Computed values

crystal & symmetry & system & theory & result \\
\hline
Co5B16 & Pmma, no. 51 & (100)-oriented surface & r²SCAN & adsorption energy of O by r2SCAN -1.027 eV \\
SrCuO2(O2) & P-1 & - & r²SCAN+U+rVV10 & shear modulus 25 GPa; Young's modulus 67 GPa \\